- Ba2Sr2O7 in P4/m: r2SCAN+rVV10 volume per atom 16.7 Å³/atom
- intermetallic HfMn2 in R-3m: r²SCAN magnetic moment 0.72 μ_B/atom
- intermetallic Ir3AuBi8 in R-3: r2SCAN+rVV10 modulus of rigidity (G) 27 GPa, Young modulus 74 GPa
- intermetallic Zr5Pb4 in P63/mcm: r²SCAN modulus of rigidity (G) 60 GPa, Young modulus 150 GPa
- cesium silver lanthanum chloride (Cs2AgLaCl6) in Fm-3m: DD-RSH-CAM with spin-orbit coupling offset of the lowest direct gap above the band gap calculated with DD-RSH-CAM 0.28 eV
- Pr3AsO6 in Cc: r²SCAN (remark: 4f moments left out) magnetic moment 0.00 μ_B/atom
- intermetallic Pt2CuAl in P4/mmm: r²SCAN magnetic moment 0.00 μ_B/atom
- magnesium iron oxide (Mg7Fe2O9) in C2, ion: O, by: vacancy, charge: 0, directions: 1: r2SCAN+U (on a learned potential's structures, which DFT didn't relax again where its forces were small, with any size correction from that potential's own relaxations) neutral oxygen vacancy migration barrier along the lowest-energy path 2.05 eV